Relaxed structures from a DFT study of these cases:
- an O vacancy with added H near the interface of amorphous HfO2 on amorphous InGaZnO4
- an O vacancy near the interface of amorphous HfO2 on amorphous InGaZnO4

They can include metastable forms and reference structures, such as a clean host or a free molecule. Learned potentials proposed many of the starting structures, and made any amorphous part.

A periodic cell (Ga20HHf40In20O159Zn20, charge +2, net moment 1 μB), relaxed in r2SCAN:
260
Lattice="11 0 0 0 11 0 0 0 26.3517" pbc="T T T"
O 7.776 0.99 0.027
O 6.111 8.297 0.048
H 1.934 6.202 0.332
O 5.251 10.97 0.401
O 4.339 5.652 0.469
O 3.403 8.153 0.747
In 9.357 2.299 0.828
Ga 1.181 4.1 0.824
O 10.585 7.72 0.844
Zn 5.279 1.907 1.015
O 1.619 5.843 1.195
O 7.639 9.674 1.554
O 0.869 10.072 1.61
Zn 7.019 7.542 1.671
In 4.832 9.486 1.788
In 9.761 9.686 1.766
In 1.922 0.905 1.857
O 7.046 5.374 1.859
Zn 7.321 0.526 2.091
O 3.75 1.932 2.244
O 1.123 2.928 2.214
O 6.693 2.378 2.31
In 3.614 6.511 2.336
Ga 0.399 6.96 2.263
O 9.342 0.81 2.507
O 8.69 7.388 2.594
O 9.205 3.64 2.698
O 5.367 7.7 2.804
Zn 5.973 4.063 2.915
Ga 8.646 5.487 2.855
O 3.207 10.282 2.85
O 1.822 7.716 3.047
O 10.547 5.816 3.389
O 5.89 10.755 3.356
Zn 3.027 3.182 3.483
O 4.288 4.75 3.457
Ga 1.568 9.522 3.541
Zn 4.245 0.681 3.772
O 10.428 9.32 3.82
Zn 8.075 2.465 3.889
In 0.093 3.842 3.855
O 1.215 0.564 3.969
In 10.192 0.42 4.554
O 7.938 5.886 4.613
In 9.159 7.769 4.629
O 1.921 4.063 4.773
In 5.761 7.345 4.822
O 3.638 6.897 4.852
Ga 6.844 10.42 4.867
O 6.638 3.339 4.967
O 7.319 8.701 5.109
O 8.147 0.752 5.173
O 10.197 2.607 5.221
O 3.652 1.753 5.26
O 2.031 9.42 5.397
In 3.619 4.943 5.62
Ga 7.243 4.792 5.925
In 1.968 0.601 6.064
Zn 5.319 2.203 6.071
Ga 2.983 8.037 6.123
O 5.672 5.741 6.242
O 5.89 0.158 6.265
O 9.956 7.539 6.516
O 10.938 10.75 6.45
O 4.763 8.486 6.667
Zn 0.418 8.815 6.839
Ga 10.639 3.068 6.97
Ga 7.718 1.049 7.079
O 0.051 4.788 7.448
O 8.29 4.916 7.433
O 1.851 7.428 7.406
Ga 4.86 10.168 7.451
O 0.986 1.913 7.613
O 3.307 4.539 7.615
Ga 9.728 6.109 7.623
O 6.435 2.315 7.653
O 3.107 10.703 7.668
O 9.17 2.199 7.768
Zn 5.556 7 7.769
O 8.429 10.607 7.983
Zn 1.722 5.611 8.141
In 10.365 0.401 8.429
O 7.204 7.301 8.7
O 0.578 9.549 8.824
In 7.774 3.488 8.955
O 5.743 10.449 9.001
Zn 2.003 2.273 9.181
Ga 4.191 4.547 9.32
O 4.51 6.463 9.28
O 10.249 6.692 9.35
In 7.548 9.237 9.256
Ga 2.365 10.013 9.258
Zn 5.468 1.401 9.447
O 3.915 2.68 9.559
O 3.639 8.922 9.993
O 6.075 4.493 10.057
O 2.39 5.412 10.131
Ga 10.879 8.359 10.088
O 2.135 0.475 10.289
O 7.145 1.965 10.268
O 10.062 0.936 10.399
O 8.992 3.988 10.615
In 6.324 6.625 10.575
Ga 3.142 7.164 10.557
O 9.255 9.068 10.604
Ga 9.613 5.712 10.801
O 1.329 2.761 10.965
O 1.383 7.932 11.081
O 6.472 8.809 11.092
Ga 4.889 9.848 11.132
O 5.042 0.669 11.314
In 8.28 0.659 11.365
Zn 0.614 0.626 11.557
In 3.374 1.843 11.588
O 8.168 6.459 11.642
Zn 6.734 3.355 11.717
Ga 1.687 4.417 11.657
O 10.98 5.226 11.926
O 4.532 6.766 11.898
O 3.488 3.928 12.142
In 9.828 3.244 12.464
In 8.559 8.465 12.558
O 0.272 9.972 12.582
O 4.187 9.405 12.796
O 7.892 2.179 12.893
Ga 4.447 5.24 12.894
Ga 1.035 8.342 12.972
O 8.089 10.524 13.051
O 10.746 1.569 13.206
O 6.179 4.553 13.174
O 2.63 1.025 13.345
O 10.369 7.497 13.367
O 1.988 6.707 13.462
Zn 5.485 8.245 13.488
O 1.16 3.931 13.6
Zn 7.75 5.823 13.731
O 7.194 7.649 13.86
O 9.355 4.615 14.011
Zn 10.225 10.73 13.953
Hf 0.199 5.737 14.131
Zn 3.243 10.325 14.155
Hf 1.399 2.13 14.459
Hf 7.409 0.987 14.635
O 4.229 5.516 14.727
O 1.823 8.863 14.763
O 5.639 2.27 15.055
Hf 2.963 7.132 15.278
O 4.687 8.207 15.333
Hf 5.665 4.251 15.377
O 8.952 10.907 15.424
O 0.649 0.336 15.544
O 8.411 2.384 15.739
O 7.319 5.248 15.733
O 6.069 10.84 15.719
O 2.85 2.625 15.842
O 1.62 5.654 15.847
O 0.073 2.824 15.941
O 10.171 6.038 15.923
O 3.339 10.729 16.065
Hf 9.167 4.288 16.21
Hf 4.489 1.28 16.491
Hf 9.991 1.182 16.594
Hf 1.292 9.744 16.707
Hf 5.806 9.059 16.759
O 7.487 8.07 16.942
O 10.777 8.287 17.143
O 2.378 7.856 17.156
O 5.35 4.279 17.316
Hf 0.565 6.432 17.44
Hf 1.735 3.376 17.462
O 10.852 4.362 17.672
O 5.06 7.413 17.93
O 10.447 10.627 17.865
O 5.824 1.464 18.014
O 8.285 4.642 18.006
Hf 6.734 6.137 18.107
Hf 9.018 8.783 18.143
O 3.446 2.288 18.249
O 9.321 2.033 18.329
O 2.245 10.255 18.354
O 5.089 9.918 18.537
O 1.007 1.984 18.636
O 2.08 5.166 18.567
O 7.946 10.437 18.578
Hf 3.531 8.501 19.016
Hf 5.209 3.203 19.084
O 8.071 7.211 19.205
Hf 9.778 3.86 19.325
O 10.546 6.147 19.338
Hf 9.643 0.48 19.648
Hf 2.518 0.853 19.641
Hf 6.286 0.244 19.721
O 5.827 5.273 19.676
O 1.659 7.795 19.712
O 9.957 8.872 20.006
O 6.828 2.494 20.136
O 4.527 1.262 20.355
Hf 1.345 5.808 20.358
O 0.48 0.195 20.603
O 8.64 4.856 20.644
O 2.976 9.931 20.621
O 4.127 3.818 20.724
O 0.41 4.064 20.74
O 4.28 7.597 20.725
O 9.634 2.258 20.814
O 8.102 0.147 20.944
Hf 9.205 6.828 20.932
Hf 0.775 9.15 21.05
O 2.24 2.018 21.348
O 5.95 9.963 21.445
Hf 4.651 5.636 21.474
Hf 7.488 3.559 21.696
O 0.142 7.065 21.763
Hf 0.361 2.331 21.855
O 7.778 7.913 21.894
O 2.539 5.913 21.975
Hf 4.104 2.302 22.237
Hf 4.15 9.229 22.239
O 6.476 5.252 22.266
Hf 7.803 9.876 22.438
O 2.102 8.668 22.603
O 10.055 9.628 22.577
O 4.021 0.181 22.847
O 6.141 2.354 22.835
O 8.949 5.856 22.968
O 4.183 4.286 23.16
O 8.613 3.103 23.304
O 5.223 7.651 23.348
O 0.703 0.908 23.411
Hf 1.516 6.948 23.415
O 0.335 3.471 23.588
Hf 7.187 6.721 23.584
O 8.56 0.348 23.864
O 3.244 2.123 24.16
Hf 10.398 10.647 24.284
Hf 9.661 4.54 24.438
O 7.935 8.577 24.353
O 6.205 10.995 24.377
Hf 7.294 1.949 24.521
O 0.005 6.215 24.611
O 2.895 6.332 24.738
Hf 4.194 0.318 24.845
O 0.557 8.827 24.765
O 3.718 9.329 24.772
Hf 1.262 2.174 24.942
O 5.868 5.695 24.919
Hf 4.169 4.256 25.126
O 8.48 6.155 25.435
Hf 4.527 7.362 25.418
Hf 9.817 7.692 25.382
O 5.47 2.702 25.587
O 8.202 3.498 25.705
Hf 7.283 9.998 25.84
O 10.764 1.161 25.863
O 2.437 3.562 26.011
O 9.406 9.718 25.958
O 2.406 0.519 26.071
O 10.701 3.785 26.195
In 1.944 9.383 26.236
Zn 7.045 4.976 26.346

A periodic cell (Ga20HHf40In20O159Zn20, charge +3), relaxed in r2SCAN:
260
Lattice="11 0 0 0 11 0 0 0 26.3517" pbc="T T T"
O 7.782 0.995 0.038
O 6.112 8.302 0.065
H 1.974 6.193 0.364
O 5.275 10.968 0.406
O 4.344 5.639 0.489
In 9.339 2.333 0.834
Ga 1.119 4.12 0.788
O 3.407 8.143 0.77
O 10.591 7.732 0.854
Zn 5.281 1.906 1.007
O 1.647 5.834 1.222
O 7.654 9.668 1.568
O 0.876 10.08 1.617
Zn 7.033 7.54 1.668
In 1.91 0.918 1.841
In 4.841 9.483 1.787
In 9.772 9.698 1.766
O 7.054 5.372 1.861
Zn 7.323 0.526 2.079
O 3.741 1.94 2.23
O 1.12 2.941 2.189
O 6.674 2.372 2.326
In 3.619 6.519 2.343
Ga 0.403 6.947 2.257
O 9.341 0.821 2.517
O 8.696 7.377 2.604
O 9.174 3.628 2.756
O 5.381 7.7 2.81
O 3.213 10.293 2.838
Zn 5.973 4.07 2.897
Ga 8.648 5.479 2.863
O 1.809 7.72 3.058
Zn 3.015 3.215 3.425
O 10.55 5.797 3.382
O 5.89 10.763 3.357
O 4.301 4.753 3.472
Ga 1.577 9.531 3.527
Zn 4.241 0.697 3.758
In 0.089 3.824 3.843
O 10.418 9.334 3.826
Zn 8.042 2.445 3.899
O 1.22 0.575 3.966
In 10.196 0.425 4.551
O 7.913 5.894 4.617
In 9.16 7.772 4.624
O 1.927 4.072 4.739
O 3.651 6.905 4.83
In 5.78 7.332 4.816
Ga 6.843 10.418 4.861
O 6.625 3.332 4.986
O 7.321 8.702 5.106
O 8.149 0.748 5.174
O 10.228 2.592 5.23
O 3.659 1.746 5.267
O 2.046 9.432 5.382
In 3.604 4.958 5.607
Ga 7.233 4.788 5.93
In 1.974 0.596 6.058
Zn 5.32 2.181 6.081
Ga 2.992 8.045 6.1
O 5.662 5.737 6.239
O 5.897 0.15 6.266
O 10.946 10.742 6.442
O 9.96 7.526 6.503
O 4.768 8.483 6.653
Zn 0.423 8.804 6.829
Ga 10.645 3.057 6.978
Ga 7.719 1.036 7.084
O 0.055 4.78 7.437
O 8.295 4.903 7.426
O 1.854 7.409 7.363
Ga 4.863 10.159 7.449
O 0.997 1.902 7.604
O 3.312 4.532 7.589
Ga 9.731 6.1 7.617
O 6.443 2.307 7.651
O 3.11 10.693 7.66
O 9.175 2.185 7.766
Zn 5.549 7 7.768
O 8.436 10.589 7.97
Zn 1.725 5.606 8.138
In 10.371 0.382 8.42
O 7.2 7.297 8.687
O 0.585 9.531 8.807
In 7.78 3.477 8.959
O 5.753 10.45 8.989
Zn 2.004 2.26 9.179
Ga 4.192 4.54 9.31
O 4.506 6.451 9.268
O 10.251 6.686 9.337
In 7.548 9.23 9.254
Ga 2.368 10.005 9.255
Zn 5.469 1.396 9.455
O 3.917 2.677 9.542
O 6.082 4.486 10.04
O 3.645 8.914 9.978
O 2.384 5.406 10.109
Ga 10.88 8.354 10.084
O 2.13 0.469 10.278
O 7.151 1.953 10.267
O 10.075 0.919 10.381
O 9.001 3.982 10.607
In 6.323 6.619 10.572
Ga 3.141 7.157 10.552
O 9.256 9.062 10.591
Ga 9.614 5.709 10.796
O 1.334 2.757 10.954
O 1.386 7.931 11.07
O 6.468 8.805 11.078
Ga 4.885 9.839 11.134
O 5.026 0.662 11.302
In 8.307 0.67 11.373
Zn 0.62 0.619 11.56
In 3.368 1.845 11.587
Ga 1.683 4.415 11.65
O 8.168 6.461 11.628
Zn 6.738 3.355 11.717
O 10.982 5.227 11.918
O 4.528 6.759 11.881
O 3.486 3.935 12.125
In 9.832 3.253 12.476
In 8.567 8.465 12.554
O 0.259 9.962 12.573
O 4.185 9.398 12.795
O 7.896 2.184 12.89
Ga 4.443 5.242 12.893
Ga 1.035 8.339 12.97
O 8.081 10.521 13.039
O 10.741 1.563 13.192
O 6.177 4.556 13.164
O 2.616 1.019 13.334
O 10.369 7.492 13.359
O 1.99 6.704 13.455
Zn 5.491 8.256 13.5
O 1.15 3.924 13.593
Zn 7.747 5.823 13.736
O 7.198 7.65 13.85
O 9.355 4.622 14.01
Zn 10.232 10.726 13.959
Hf 0.201 5.737 14.133
Zn 3.239 10.324 14.152
Hf 1.393 2.125 14.464
Hf 7.402 0.988 14.635
O 4.229 5.518 14.722
O 1.819 8.861 14.757
O 5.632 2.27 15.054
Hf 2.964 7.135 15.277
O 4.689 8.209 15.336
Hf 5.662 4.251 15.38
O 8.945 10.907 15.417
O 0.638 0.334 15.538
O 8.402 2.385 15.739
O 7.318 5.247 15.73
O 6.065 10.84 15.718
O 2.844 2.623 15.841
O 1.621 5.659 15.845
O 0.065 2.821 15.941
O 10.172 6.038 15.922
O 3.328 10.732 16.059
Hf 9.165 4.289 16.213
Hf 4.484 1.278 16.491
Hf 9.978 1.182 16.595
Hf 1.29 9.747 16.708
Hf 5.812 9.059 16.763
O 7.492 8.068 16.948
O 10.777 8.289 17.149
O 2.379 7.862 17.154
O 5.347 4.282 17.316
Hf 0.564 6.433 17.442
Hf 1.734 3.378 17.467
O 10.852 4.365 17.672
O 5.061 7.414 17.931
O 10.447 10.631 17.867
O 5.822 1.466 18.015
O 8.287 4.647 18.009
Hf 6.737 6.141 18.115
O 3.442 2.286 18.249
Hf 9.021 8.784 18.152
O 9.32 2.038 18.331
O 2.244 10.265 18.352
O 5.088 9.92 18.534
O 2.079 5.165 18.572
O 7.947 10.441 18.583
O 1.002 2.001 18.657
Hf 3.53 8.502 19.008
Hf 5.208 3.202 19.081
O 8.07 7.216 19.217
Hf 9.781 3.867 19.329
O 10.547 6.145 19.344
Hf 2.507 0.858 19.648
Hf 6.29 0.247 19.718
Hf 9.645 0.486 19.652
O 5.827 5.27 19.68
O 1.661 7.796 19.711
O 9.961 8.871 20.016
O 6.823 2.493 20.14
O 4.52 1.259 20.358
Hf 1.346 5.812 20.363
O 0.479 0.194 20.606
O 8.641 4.863 20.649
O 2.969 9.927 20.618
O 4.127 3.813 20.726
O 4.282 7.594 20.721
O 9.635 2.264 20.818
O 0.406 4.075 20.77
Hf 9.206 6.838 20.941
O 8.106 0.147 20.953
Hf 0.784 9.15 21.05
O 2.232 2.02 21.371
O 5.948 9.966 21.438
Hf 4.651 5.631 21.471
Hf 7.488 3.566 21.694
O 0.147 7.072 21.769
Hf 0.351 2.348 21.872
O 7.777 7.925 21.908
O 2.543 5.916 21.982
Hf 4.112 2.292 22.229
Hf 4.152 9.217 22.22
O 6.473 5.256 22.273
Hf 7.783 9.889 22.45
O 2.108 8.669 22.61
O 10.053 9.624 22.599
O 6.144 2.349 22.838
O 4.023 0.163 22.85
O 8.947 5.865 22.979
O 4.178 4.278 23.163
O 8.613 3.111 23.302
O 0.718 0.879 23.404
Hf 1.519 6.949 23.419
O 5.225 7.667 23.359
Hf 7.186 6.728 23.588
O 0.326 3.445 23.651
O 8.572 0.368 23.871
O 3.291 2.104 24.173
Hf 10.398 10.642 24.278
O 7.947 8.585 24.37
O 6.224 10.968 24.366
Hf 7.297 1.956 24.514
Hf 9.651 4.547 24.459
O 0.002 6.222 24.612
Hf 4.223 0.291 24.841
O 2.897 6.334 24.754
O 0.564 8.828 24.776
O 3.715 9.318 24.807
Hf 1.333 2.111 24.913
O 5.851 5.698 24.919
Hf 4.158 4.256 25.124
O 8.46 6.173 25.439
Hf 4.53 7.36 25.423
Hf 9.818 7.693 25.385
O 5.464 2.707 25.595
O 8.158 3.497 25.691
Hf 7.297 9.997 25.849
O 10.796 1.246 25.903
O 2.372 3.593 25.967
O 9.423 9.736 25.967
O 2.425 0.505 26.073
In 1.95 9.368 26.243
O 10.524 3.987 26.347
Zn 7.029 4.984 26.341

A periodic cell (Ga20HHf40In20O159Zn20, net moment 1 μB), relaxed in r2SCAN:
260
Lattice="11 0 0 0 11 0 0 0 26.3517" pbc="T T T"
O 7.804 1.008 0.027
O 6.054 8.36 0.1
In 1.75 9.33 0.169
O 5.193 0.03 0.43
O 4.301 5.707 0.48
Ga 0.898 4.354 0.728
O 3.426 8.254 0.69
In 9.387 2.186 0.83
O 10.447 5.642 0.949
Zn 5.314 1.973 0.984
O 0.206 8.027 1.052
O 7.64 9.748 1.521
Zn 7.034 7.518 1.599
O 7.198 5.404 1.717
H 1.791 5.557 1.734
In 4.848 9.534 1.81
In 9.726 9.623 1.819
O 0.795 10.295 1.819
In 1.918 1.031 1.935
Zn 7.295 0.555 2.1
O 1.117 3.067 2.122
O 3.771 2.009 2.215
O 6.748 2.425 2.288
Ga 8.991 5.499 2.303
In 3.683 6.579 2.308
Ga 0.588 6.756 2.332
O 8.849 7.451 2.291
O 9.315 0.818 2.58
O 9.314 3.633 2.623
O 5.423 7.738 2.785
Zn 6.195 4.169 2.922
O 3.206 10.35 2.866
Zn 3.039 3.495 3.121
O 1.957 7.702 3.088
O 4.469 4.823 3.414
O 5.879 10.82 3.387
Ga 1.586 9.531 3.543
O 10.517 5.925 3.622
Zn 4.239 0.795 3.774
Zn 8.188 2.471 3.86
In 0.136 3.867 3.861
O 10.443 9.298 3.878
O 1.244 0.695 4.067
O 7.759 6.011 4.503
In 9.218 7.627 4.515
In 10.227 0.392 4.582
O 2.027 4.174 4.602
In 5.888 7.27 4.778
Ga 6.887 10.414 4.848
O 3.756 6.874 4.873
O 6.759 3.337 4.956
O 7.407 8.704 4.981
O 8.197 0.74 5.194
O 10.197 2.656 5.218
O 3.728 1.758 5.349
O 2.066 9.423 5.388
In 3.721 4.885 5.581
Ga 7.316 4.84 5.864
In 2.023 0.632 6.082
Zn 5.414 2.217 6.051
Ga 3.049 8.033 6.084
O 5.981 0.132 6.296
O 5.705 5.672 6.293
O 9.974 7.533 6.473
O 10.986 10.751 6.48
O 4.814 8.493 6.672
Zn 0.443 8.807 6.787
Ga 10.641 3.077 6.974
Ga 7.75 1.02 7.079
O 0.107 4.791 7.429
O 8.37 4.907 7.376
O 1.895 7.441 7.37
Ga 4.902 10.166 7.452
O 1.008 1.935 7.613
O 3.333 4.522 7.587
Ga 9.789 6.119 7.592
O 6.474 2.298 7.666
Zn 5.581 6.992 7.746
O 3.15 10.707 7.677
O 9.199 2.186 7.779
O 8.468 10.603 8.019
Zn 1.778 5.625 8.089
In 10.405 0.398 8.439
O 7.228 7.285 8.695
O 0.613 9.537 8.827
In 7.798 3.5 8.924
O 5.765 10.437 9.025
Zn 2.029 2.281 9.175
Ga 2.396 10.005 9.247
Ga 4.217 4.543 9.284
O 4.531 6.462 9.267
O 10.284 6.688 9.334
In 7.58 9.217 9.258
Zn 5.5 1.402 9.434
O 3.941 2.678 9.557
O 6.101 4.49 10.031
O 3.66 8.916 10.004
O 2.42 5.4 10.115
Ga 10.914 8.347 10.081
O 2.162 0.47 10.284
O 7.172 1.978 10.263
O 10.086 0.929 10.412
Ga 3.168 7.151 10.547
O 9.045 3.977 10.574
In 6.347 6.611 10.563
O 9.287 9.042 10.609
Ga 9.649 5.701 10.779
O 1.348 2.754 10.961
O 1.41 7.91 11.083
O 6.499 8.789 11.093
Ga 4.925 9.847 11.118
In 8.284 0.638 11.346
O 5.079 0.672 11.316
Zn 0.644 0.61 11.555
In 3.399 1.833 11.581
Ga 1.714 4.412 11.642
O 8.197 6.432 11.627
Zn 6.74 3.329 11.705
O 0.012 5.22 11.915
O 4.555 6.753 11.892
O 3.504 3.916 12.146
In 9.856 3.219 12.43
In 8.584 8.441 12.553
O 0.3 9.956 12.575
O 4.231 9.413 12.793
O 7.917 2.158 12.883
Ga 4.468 5.228 12.891
Ga 1.061 8.325 12.969
O 8.103 10.502 13.04
O 10.776 1.557 13.203
O 6.19 4.522 13.157
O 2.656 1.011 13.339
O 10.396 7.484 13.37
O 2.015 6.689 13.459
Zn 5.513 8.235 13.484
O 1.188 3.916 13.597
Zn 7.768 5.782 13.703
O 7.215 7.613 13.842
Zn 10.246 10.719 13.937
O 9.39 4.59 13.984
Hf 0.223 5.716 14.126
Zn 3.276 10.314 14.16
Hf 1.426 2.118 14.457
Hf 7.426 0.968 14.625
O 4.256 5.509 14.723
O 1.849 8.85 14.752
O 5.656 2.254 15.066
Hf 2.985 7.123 15.275
O 4.707 8.203 15.324
Hf 5.673 4.232 15.394
O 8.97 10.882 15.404
O 0.671 0.314 15.529
O 8.434 2.357 15.719
O 7.344 5.201 15.68
O 6.091 10.828 15.723
O 2.877 2.61 15.846
O 1.644 5.643 15.842
O 0.096 2.796 15.933
O 10.194 6.012 15.912
O 3.358 10.718 16.069
Hf 9.184 4.267 16.194
Hf 4.514 1.263 16.514
Hf 10.007 1.157 16.578
Hf 1.298 9.728 16.708
Hf 5.824 9.043 16.769
O 7.501 8.05 16.923
O 2.393 7.845 17.146
O 10.794 8.258 17.132
O 5.377 4.277 17.334
Hf 0.588 6.408 17.446
Hf 1.751 3.349 17.469
O 10.871 4.335 17.658
O 10.459 10.599 17.836
O 5.075 7.401 17.915
O 5.831 1.464 18.036
O 8.298 4.614 17.969
Hf 6.728 6.102 18.142
Hf 9.025 8.754 18.129
O 9.318 1.986 18.304
O 3.453 2.277 18.264
O 2.236 10.256 18.351
O 5.086 9.914 18.528
O 1.011 1.969 18.645
O 2.099 5.135 18.561
O 7.939 10.399 18.562
Hf 3.528 8.492 19.007
Hf 5.194 3.214 19.144
O 8.101 7.179 19.191
Hf 9.806 3.791 19.307
O 10.572 6.114 19.323
Hf 9.638 0.43 19.638
Hf 6.282 0.244 19.74
Hf 2.534 0.838 19.67
O 5.828 5.285 19.703
O 1.647 7.762 19.689
O 9.956 8.894 19.98
O 6.822 2.502 20.152
O 4.533 1.267 20.374
Hf 1.367 5.755 20.373
O 0.481 0.166 20.612
O 8.624 4.79 20.565
O 2.971 9.916 20.614
O 0.409 4.024 20.739
O 4.246 7.59 20.664
O 9.662 2.207 20.77
O 4.139 3.828 20.786
O 8.078 0.167 20.919
Hf 9.24 6.711 20.907
Hf 0.776 9.115 21.03
O 2.24 1.99 21.377
O 5.953 9.914 21.444
Hf 4.653 5.713 21.585
Hf 7.502 3.541 21.72
O 0.143 7.015 21.757
Hf 0.353 2.231 21.873
O 7.86 7.81 21.861
O 2.532 5.923 21.987
Hf 4.089 2.328 22.309
O 6.489 5.198 22.296
Hf 4.152 9.21 22.251
Hf 7.864 9.769 22.38
O 2.061 8.674 22.596
O 10.041 9.546 22.555
O 3.985 0.209 22.835
O 6.124 2.403 22.853
O 8.936 5.658 22.904
O 5.071 7.377 23.111
O 4.133 4.281 23.212
O 8.661 2.915 23.259
Hf 1.507 6.952 23.447
O 0.597 0.814 23.458
O 0.352 3.383 23.546
Hf 7.209 6.714 23.572
O 8.485 0.129 23.977
O 7.247 8.747 24.112
O 3.231 2.119 24.291
Hf 9.672 4.413 24.346
Hf 10.361 10.423 24.349
O 6.089 0.273 24.516
Hf 7.263 1.966 24.544
O 3.904 9.255 24.538
O 0.066 6.017 24.613
O 2.926 6.329 24.701
O 0.582 8.632 24.849
Hf 4.099 0.239 24.854
O 5.849 5.803 24.922
Hf 1.175 2.056 25.02
Hf 4.014 4.335 25.177
O 8.451 6.31 25.316
Hf 4.534 7.403 25.351
O 8.245 3.551 25.644
O 5.562 3.021 25.704
Hf 10.12 7.298 25.845
Hf 7.222 10.003 25.778
O 10.742 0.815 25.912
O 9.27 9.257 25.871
O 10.747 3.342 26.007
O 2.249 3.72 25.994
O 2.36 0.415 26.111
Zn 6.904 4.851 26.251
